We ran DFT-LDA on Mg$_{2}$Hg$_{2}$Te$_{3}$Se (space group Pm, #6) (remark: doubtful: it includes the strain energy of another functional's geometry) and found that its energy of mixing ΔE$_{mix}$ (reference states: MgHgTe$_{2}$ and MgHgSe$_{2}$, both in space group Pmn21) is -13.23 meV per atom.
When Cu$_{3}$VSSe$_{3}$ (space group R3m, #160) is calculated with SCAN, the directionally averaged hole effective mass (harmonic mean) is 0.580 m_0.
When In$_{4}$Ga$_{2}$SbP$_{5}$ (space group C2, #5) is calculated with PET-OMAD-S (machine-learned potential), the atomic volume is 25 A^3/atom.
When a two-dimensional crystal of AgBrCl (space group P2$_{1}$/m, #11) (1 layer) is calculated with r2SCAN+D4, the vacuum work function is 6.7 eV.
We ran GGA-PBEsol on $\mathrm{Hg_{Au}}$ in Pd$_{3}$AuBi$_{6}$Sb$_{2}$ (space group R$\bar{3}$, #148) (1 in 4) and found that its energy of substitution is 0.6 eV.
We ran r2SCAN+D3(BJ)-ATM on Hf$_{4}$ZrSTe$_{9}$ (space group Cm, #8) and found that its atomic volume is 31 A^3/atom.
When PtNiSi (space group P4/nmm) is calculated with DFT-LDA (remark: doubtful: it includes the strain energy of another functional's geometry), the formation energy from the elements is -0.7 eV per atom.
We ran GGA-PBEsol on $\mathrm{V_{Si}}^{0}$ (site 2 of 3) in Sc$_{2}$IrPd$_{3}$Si$_{4}$ (space group P$\bar{4}$m2, #115) (40-atom cell) and found that its electronic density of states near the Fermi level (within about 0.4 eV) is 0.459 states/eV per atom.
We ran PET-OMat-S (machine-learned potential) on the Y$_{4}$TaN$_{5}$(110) surface (space group I4, #79) (10.5 Å film) and found that its surface energy per unit area is 1.4 J/m2.
When $\mathrm{Mo_{Y}}$ in A-type yttrium oxide (1 in 12) is calculated with vdW-DF-C09, the M$_{tot}$ per cell is 3 Bohr magnetons and the largest local spin magnetic moment μ$_{spin}$ is 2.331 Bohr magnetons.
When the Hf$_{5}$RhSb$_{2}$(101) surface (space group I4/mcm, #140) (7.3 Å film) is calculated with r²SCAN, the surface energy per unit area is 1.6 J/m2.
When La$_{2}$Zn$_{3}$Al$_{6}$ (space group P$\bar{6}$2m, #189) is calculated with r2SCAN+SOC, the electronic density of states near the Fermi level (within about 0.4 eV) is 0.281 states/eV per atom.